Calculated properties

| crystal | case | functional | remark | d(Cl–Ti_surf) [Å] | height along the surface normal, measured from the adsorbate-free slab's topmost heavy atom [Å] |
|---|---|---|---|---|---|
| clean rutile TiO2(110) surface | Cl atom (bonded to Ti of the surface) of reacted MoO2Cl2 (split into ClMoO2 (on O and Ti) and Cl (on Ti)), coverage 0.87 × 10¹⁴ cm⁻² | r²SCAN+rVV10 | other products may be lower | 2.22 | 1.3 |